| Crystal | Symmetry | Theory | DMC cohesive energy [eV atom⁻¹] |
|---|---|---|---|
| Y3ONS2 | C2/m, no. 12 | diffusion Monte Carlo on cohesion (with LDA's fixed nodes) | 6.50 |
| Ba2Sc2O5 | Ima2 | diffusion Monte Carlo on cohesion (with LDA's fixed nodes) | 6.27 |